Calculated properties

Calculations on the Li_{Ga}–H_{i} center in beta-Ga2O3 (on the Ga site with 4 O neighbours at a mean 1.84 Å, net spin 1 μB at charge 0 and 0 μB at charge -1) with HISS (remark: the host also self-traps holes; such values missed their lab check) yield a vertical emission energy for radiative hole capture at charge state -1 of 0.58 eV and a vertical excitation energy from the VBM to the defect level, initial charge state 0 of 3.46 eV.